Calculated properties

Formula	Space group	System	Theory	Remark	Result
second intermediate formed when HF with H3O⁺ cleaves the Si-O bond of Si(OH)3-OSi(OSiH3)3 (cluster model of SiO2) in water	-	3 further explicit waters, etchant at 1 mol/L, its parts already together, associative path; at this point: adduct	ωB97M-V/SMD//B3LYP-D4	-	Wiberg bond order (WBO) of the silicon–oxygen bond to the leaving group 0.38; IAO net charge q(Si) of the central atom 1.93 e; intrinsic atomic orbital (IAO) charge of the departing oxygen -0.86 e; Si-F Wiberg bond order (new bond) 0.53
a CuInP2S6-type monolayer of AgScP2S6	-	relaxed from a polar start, dipole pointing up	LDA	not checked against measurements; it has no polar well	cell parameter a 6.036 Å; height difference h between the uppermost and lowermost atomic planes 3.32 Å; vacuum-to-vacuum electrostatic potential step (top minus bottom) 0.001 V
GaAs	-	complex formed by a Ga-site vacancy and a substitutional O impurity at the As site (V_{Ga}–O_{As}), charge state 0, C_3v symmetry	HSE06 at r2SCAN's lattice	another spin is lower in r2SCAN	mean O–Ga distance over 3 neighbors of the defect O atom in a 64-site cell with one k-point 2.001 Å
Be-Ge codoped zincblende GaN with 4.17% and 4.17% of the cations replaced, respectively	-	zero external stress, random alloy modelled by one Ga44Be2Ge2N48 SQS	PBEsol	the same calculation in HSE06 missed its lab check	computed band gap (counting any defect levels) 1.67 eV
alpha-Si3N4	P31c	Sc on Si's site, on the 6c site with 4 N neighbours at a mean 1.74 Å	DD-RSH-CAM	this charge state isn't settled	d_NN(Sc–N) at q = -5 1.99 Å; Sc off-site displacement, q = -5 0.25 Å
reaction TiCpCl3* → Ti(cyclo[CCHCHCHCH])Cl3* + H* on Si/Ti-terminated C54-TiSi2(131) (axes a < b < c)	-	-	harmonic transition-state theory on r2SCAN+rVV10//rev-vdW-DF2	the same calculation in rev-vdW-DF2 missed its lab check on barriers; the barrier may be too low, as DFT didn't follow the whole path; a much lower path may exist; it probably has a faster way to split	log10 of the forward rate constant in s⁻¹ at 200 °C -4.4; log10 of the forward rate constant in s⁻¹ at 300 °C -1.5; log10 of the forward rate constant in s⁻¹ at 400 °C 0.5; reactive sticking coefficient at 300 °C (log10) 0.0
hydroxylated α-Al2O3 (0001) facet with bridge-bonded OH at a surface concentration of 15.3/nm²	-	Al atom (in C2H6Al; bonded to 2 C, and to 2 O of the surface) of the adsorbed product of the step O-H* + AlMe3 → O-AlMe2* + CH4, surface coverage 0.73 nm⁻²	PBEsol ΔSCF on r2SCAN+rVV10 geometries	not checked against measurements; the product may have lower forms	Al 2p3/2 core-level shift vs. Al bonded to 3 C in gas-phase Al(CH3)3 -2.15 eV
Al segregated at the Σ7 (321)[-111] symmetric tilt grain boundary in fcc Ir	-	solute swapped for an Ir atom 1.4 Å from the plane of the boundary, one per 0.83 nm² of boundary area	r2SCAN	this method missed its lab check	dopant or impurity segregation energy, bulk Ir substitutional site as zero (negative if trapped) 0.12 eV
tetragonal HfSiO4	I41/amd, no. 141	substitutional Cu impurity at the Hf site (Cu_{Hf}), spin state with total moment 3 μB for defect charge 0 and 2 μB for defect charge -1	HISS	the same atoms are lower as another defect; the spin is unsure	generalized coordinate change ΔQ, charge states 0/-1 2.74 amu^½ Å; largest single-atom relaxation between charge states 0 and -1 0.15 Å
Al-substituted wurtzite ZnO (cation-site fraction 12.5%) with compensating cation vacancies (cation-site fraction 6.25%)	-	zero external stress, single Zn39Al6O48 SQS cell, concerted ferroelectric switching via layered hexagonal geometry	r2SCAN+rVV10	not checked against measurements	ferroelectric switching energy barrier 59.9 meV per formula unit; reaction energy of polarization switching, E_final − E_initial, without dopant rearrangement -2.9 meV per formula unit
SrF2(111)	-	reaction Sr(PEt3)* + 2 F* → Sr vacancy + SrF2(PEt3)(g) at a top Sr atom (originally bonded to 7 F), 1.29 nm² cell	HSE06-D3(BJ)//r2SCAN+rVV10	not checked against measurements	etch product desorption energy 6.73 eV
silicon (100)-(2×1) with a single fluorine on each dimer atom	-	etch step (*Ge)2(*SiF)SiF + F(g) → (*Ge)(*SiF)SiF2 + *Ge• (F• breaking the Si-Ge back bond, from the Si side; Ge in place of two of the site's Si neighbours), 1.18 nm^2 surface supercell	HSE06-D3(BJ)//r2SCAN+rVV10 with a CCSD(T) cluster correction	not checked against measurements; its electronic state is in doubt	reaction energy relative to the separated reactants -3.67 eV